crystal; space group; system; theory; remark; magnetization M [Bohr magnetons per atom]
tantalum vanadium titanium selenide TaVTi2Se8; P-1; at the lattice parameters of TaVSn2Se8; DFT (r2SCAN); -; 0.17
hafnium cobalt boride HfCo3B2; P6/mmm; at the lattice parameters of VCo3B2; OFR2; -; 0.00
calcium chromium fluoride CaCrF6; Fm-3m; at the lattice parameters of CaTiF6; DFT (PBEsol); -; 0.25
zirconium manganese antimonide Zr2Mn3Sb4; P2/m; -; DFT (PBE); -; 0.88
C1 Mn6 N2; P-31m; under 10 GPa; HISS; -; 2.89
barium manganese selenide Ba2MnSe4; Fmmm; -; DFT (r2SCAN); not the ground state; 0.00
Mn2CoPt; P4/mmm; -; OFR2; -; 2.20
Ti2Co3Ni2Al3 intermetallic; P4mm; -; DFT (PBEsol); doubtful: the run may have ended in a false, metastable or unconverged electronic or spin state; 0.00